Computed values

When CH3 adsorbed on Mo(111) is calculated with rev-vdW-DF2 (remark: this method missed its lab check on binding energies), the adsorption free energy in the harmonic approximation at 200 °C and 10 Pa is -1.24 eV, the adsorption free energy in the harmonic approximation at 300 °C and 10 Pa is -0.99 eV and the adsorption free energy in the harmonic approximation at 400 °C and 10 Pa is -0.76 eV.